Computed values

TaNb2N3 [P-6m2] by r2SCAN meta-GGA -> bulk modulus 342 GPa
Ba$_{6}$F$_{17}$Li$_{4}$Mg$_{2}$N [Cmmm] by r2SCAN meta-GGA -> bulk modulus 77 GPa
Pa3N4Te [R-3m] by r2SCAN meta-GGA -> bulk modulus 150 GPa
CdFHO [R3m] by r²SCAN+D4 -> bulk modulus 66 GPa
O$_{16}$Sn$_{9}$Ti$_{3}$ [C222] by r²SCAN+U -> bulk modulus 71 GPa
Ba$_{4}$N$_{4}$Si [P-43n] by r²SCAN+rVV10 -> bulk modulus 74 GPa
GaLiNb$_{2}$O$_{4}$ [P6$_{3}$/mmc] by r2SCAN meta-GGA -> bulk modulus 152 GPa
CoGaMg [P4/nmm] by r2SCAN meta-GGA -> bulk modulus 76 GPa
CrFe$_{2}$La$_{3}$O$_{9}$ [I2$_{1}$2$_{1}$2$_{1}$] by r²SCAN+U -> bulk modulus 182 GPa
GdN$_{72}$W$_{3}$ [P3] by r²SCAN+rVV10 -> bulk modulus 11 GPa
AlBeCdCuTe$_{4}$ [I-4] by r²SCAN+rVV10 -> bulk modulus 54 GPa
Ga$_{3}$Ru$_{3}$Ti [Cmcm] by r2SCAN meta-GGA -> bulk modulus 205 GPa
Au$_{3}$Sb$_{4}$Sm$_{3}$ [I-43d] by r²SCAN+rVV10 -> bulk modulus 89 GPa
Co$_{5}$Pt$_{7}$ [Cm] by r2SCAN meta-GGA -> bulk modulus 221 GPa
HfLi$_{4}$O$_{6}$Ti [C2] by r²SCAN+U -> bulk modulus 106 GPa
NaPd$_{3}$ [Pm-3m] by r2SCAN meta-GGA -> bulk modulus 109 GPa